{"formula": "oxygen-vacancy–hydrogen complex near the interface of an amorphous HfO2 film on amorphous InGaZn4O7", "case": "a-InGaZn4O7 side of interface 1, d = 0.6 Å", "xc": "HSE06 hybrid DFT", "remark": "one site in one model; the defect moves or rebonds away from this site; a lower state of another sort isn't counted; a lower structure may be missing; the passivant doesn't stay bonded at the defect; binding against interstitial H probably comes from the glass's unlike sites, not an attraction; a nearby site is lower; includes a wider rearrangement of the stack; its depth differs with its charge; not checked against measurements", "H binding energy relative to interstitial H 5.8 Å into a-InGaZn4O7, positive if bound, EF at midgap of a-InGaZn4O7 [eV]": 1.18}